formula, space group, case, functional, remark, result
ordered Si0.5Ge0.25Sn0.25, "Pmm2, No. 25", -, GFN1-xTB (tight binding), -, volume 25 Å³/atom
Se5S, "P1, No. 1", -1% axial strain in the [001] direction, rev-vdW-DF2, -, "hole mass (harmonic mean over directions) 0.276 m_e; energy relative to the unstrained cell 0.370 meV/atom; uniaxial stress, positive in tension -0.438 GPa"
B2 AuLi, -, -, AM05, -, density of states within about 0.4 eV of the Fermi level 0.235 states/eV per atom
ordered Ge0.125Si0.875, "P-4m2, No. 115", (001) in-plane biaxial strain of -1%, revPBE, -, lowest optical phonon at the zone centre (negative if imaginary) 102.0 cm⁻¹
ordered Hg0.5Zn0.5Te, "P3m1, No. 156", -, PBE, without LO-TO splitting, top optical phonon 161 cm-1
HfZr2SnO8, I-42m, -, optB88-vdW, -, mean electron mass 0.81 m_e
MnCoLuO4, "R3m, No. 160", -, PBE, -, lattice constant a 3.449 Å; lattice constant c 24.77 Å; density 6.887 g/cm³; mean distance to the nearest neighbour 1.985 Å
Zr2NbCN2, Cm, Cm order with 44% unlike pairs, MACE-MPA-0 (machine-learned potential), -, volume 13 Å³/atom